r²SCAN gives Sn-119 Moessbauer spectrometry of hexagonal TiMnSn [P6_3/mmc] a Sn isomer shift relative to CaSnO3 or SnO2 of 1.58 mm/s, a quadrupole splitting (QS) at the Sn site of -0.90 mm/s, an EFG V_zz (Sn) of 10.8 ×10²¹ V/m² and an electric field gradient asymmetry η at the tin nucleus of 0.00.
r²SCAN+rVV10 predicts that the 119Sn Mössbauer spectrum of LiSn3I8 [R-3m] has a Sn isomer shift relative to CaSnO3 or SnO2 of 3.70 mm/s, a quadrupole splitting (QS) at the Sn site of -0.32 mm/s and an electric field gradient asymmetry η at the tin nucleus of 0.11.